Calculations on the (110) surface of Ta3Nb3V2Ir8Ge8 (P-4) with r²SCAN yield a surface energy γ of 2.6 J/m^2.
With r²SCAN, we obtain for an AsGe5HgSbSi2(10-12) slab (P3m1, trigonal) (remark: perhaps lowered by a distortion) a surface energy γ of 0.7 J/m^2.